DFT results

compound  symmetry  method  result
TlYO3  R-3  HSE  computed least direct gap 3.19 eV; computed band gap with spin-orbit coupling 2.92 eV; computed least direct gap with spin-orbit coupling 3.19 eV
Cu1 F6 Nb1  Fm$\bar{3}$m  HSE  computed least direct gap 1.95 eV; computed band gap with spin-orbit coupling 1.90 eV
Br9 Cs3 Li2 Np1  P$\bar{3}$m1  r2SCAN+U  computed least direct gap 1.61 eV; computed band gap with spin-orbit coupling 1.50 eV
LiBiTi2O6  R3  r²SCAN  computed least direct gap 3.25 eV; computed band gap with spin-orbit coupling 2.92 eV
Fr2CrSe2  Ibam  HSE  computed least direct gap 2.19 eV; computed band gap with spin-orbit coupling 2.16 eV
Au4 Hf2 Sn4 Zr1  I$\bar{4}$2m  HSE  computed least direct gap 1.16 eV; computed band gap with spin-orbit coupling 0.64 eV; computed least direct gap with spin-orbit coupling 1.05 eV
ordered CsSb$_{0.5}$As$_{0.5}$  Imm2  HSE  computed least direct gap 0.72 eV; computed band gap with spin-orbit coupling 0.46 eV; computed least direct gap with spin-orbit coupling 0.71 eV
V4O3F9  P1  HSE  computed least direct gap 2.35 eV